Within r²SCAN+SOC, Pd₈AuIn₂ in #12 is found to have a D(E) averaged from about 0.4 eV below to about 0.4 eV above EF of 0.569 states/eV per atom.
A tungsten-on-platinum substitution (WPt) in orthorhombic platinum silicide in #62 (1 out of 16) was studied in r²SCAN+SOC (remark: doubtful: it includes the strain energy of another functional's geometry), where its substitution energy equals 1.34 eV.
Within MS-B86bl, Hf₂ZrNbN₄(11-20) in #166 (film thickness 7.9 Å) is found to have a workfunction of 3.21 eV.
Within r²SCAN+SOC, Zr₂Zn₃(100) in #43 (film thickness 6.9 Å) is found to have a D(E) averaged from about 0.2 eV below to about 0.2 eV above EF of 1.019 states/eV per atom.
Within r²SCAN+SOC, a neutral barium monovacancy (VBa) in BaSnZnSb₂ in #9 (30-atom simulation cell) (remark: doubtful) is found to have a D(E) averaged from about 0.4 eV below to about 0.4 eV above EF of 0.203 states/eV per atom.
Within HSE, Hg₃STe₂ in #44 (remark: doubtful: it includes the strain energy of another functional's geometry) is found to have a ΔHf of -0.24 eV atom⁻¹.
Within GGA-PBEsol, the (100) surface of Zn2GaPN4 in I-4 (8.9 Å film) is found to have an E_vac − E_CBM of 5.49 eV.
Nb2C in Pnma was studied in GGA-PBEsol, where its Debye temperature (elastic) equals 544.5 K. As measured, Nb2C (phase not stated) has a Debye temperature of 411 K.
Within PET-OMat-S (machine-learned potential), MgScNi in #123 is found to have a volume of 17.9 Å^3/atom.
A platinum-on-niobium substitution (PtNb) in rock-salt niobium carbide in #225 (1 out of 27) was studied in DFT-LDA (remark: doubtful: it includes the strain energy of another functional's geometry), where its substitution energy equals 5.03 eV.
LiAl₂In₃S₄Se₄ in #81 was studied in SCAN+rVV10, where its mh* (harmonic average over directions) equals 1.286 m_0.
PdFeOTe(101) in #129 (film thickness 3.5 Å) was studied in PBEsol+DMFT (remark: doubtful: the cells may differ in a second way, such as a distortion that only some of them made, so their differences needn't come from the stated change), where its largest lasting magnetic moment of any d shell in the paramagnetic regime equals 3.402 μB and its largest unscreened (instantaneous) d-shell local moment equals 3.498 μB.
An arsenic-on-sulfur substitution (AsS) (site 3 of 7) in TaW₃S₇Te in #156 (1 out of 28) was studied in r²SCAN+D3(BJ), where its unit-cell edge length a equals 3.256 Å, its cell length c equals 25.04 Å, its ⟨d⟩ from the doped site to its 3 NNs equals 2.542 Å and its relative variation of the volume per atom equals 0.045 %.
ScPd₂Ga(10-10) in #194 (film thickness 11.1 Å) was studied in r²SCAN+SOC, where its workfunction equals 3.73 eV.
Within r²SCAN, a neutral Ta-on-W antisite in Ta2WMoC4 in P3m1 (32-atom cell) is found to have an average outward relaxation of the first-neighbor shell around the defect of 0.036 Å and a largest displacement of a host atom of 0.039 Å.
RbCaVCl₆ in #149 was studied in PET-OMat-S (machine-learned potential), where its elastic stiffness coefficient c44 equals 5.96 GPa, its VRH Poisson's ratio equals 0.322, its longitudinal sound speed in the polycrystalline material equals 3.143 km/s, its transverse wave speed cT in a polycrystalline solid equals 1.609 km/s and its Debye temperature (elastic) equals 168.9 K.